First-principles data

At the r2SCAN level, beryllium replacing hafnium in hafnon (HfSiO4) shows a shortest Be–O separation, defect charge +2 of 1.56 Å, a Be dopant offset from the lattice site at q = +2 of 1.09 Å, a shortest Be–O separation, defect charge -1 of 1.56 Å, a Be dopant offset from the lattice site at q = -1 of 1.14 Å, a shortest Be–O separation, defect charge -2 of 1.57 Å and a Be dopant offset from the lattice site at q = -2 of 1.08 Å.